Simulation summary

TASK gives an I_Br center (site 2 of 3) in a sheet of AuAlClBr3 (1 out of 18) (remark: doubtful) an E_vac − E_VBM of 7.10 eV.